| compound | space group | case | method | remark | result | observed |
|---|---|---|---|---|---|---|
| rock-salt HfN | Fm-3m | - | LDA | - | density of states within about 0.4 eV of the Fermi level 0.304 states/eV per atom | - |
| Mg4SnTeSe4 | Cm | - | HSE06 | - | volume 29.3 Å³ per atom | - |
| HfTiAl4 | F-43m, no. 216 | lead dopant on an aluminum site (PbAl), site fraction 1/32 | r2SCAN | doubtful | substitution energy 2.58 eV | - |
| PtPd2Cu | Cmcm | - | r2SCAN-L | - | density of states within about 0.2 eV of the Fermi level 1.522 states/eV per atom | - |
| Sr2Pd4PSb3 | P-4m2, no. 115 | cadmium dopant on an antimony site (CdSb) (4-fold site), site fraction 1/12 | OFR2 | doubtful: it includes the strain energy of another functional's geometry | substitution energy 0.75 eV | - |
| zirconium disilicide | Cmcm, no. 63 | (100) face, 5.5 Å thick film | HSE06 | - | density of states within about 0.2 eV of the Fermi level 0.590 states/eV per atom | - |
| ZnTe | F-43m | Rh substituting for Zn, 1 in 16 | PBEsol | doubtful: the moment doesn't fit the electron count, so bands are partly filled on this k-mesh | theoretical widest gap near the Fermi level 0.507 eV; theoretical gap between filled and empty levels 0.000 eV | undoped ZnTe (cubic, F-43m): band gap 2.26 eV (300 K) |
| Sc3Pt7Si4 | P-1, no. 2 | - | r2SCAN | - | lattice constant a 3.908 Å; lattice constant b 7.765 Å; lattice constant c 8.181 Å | - |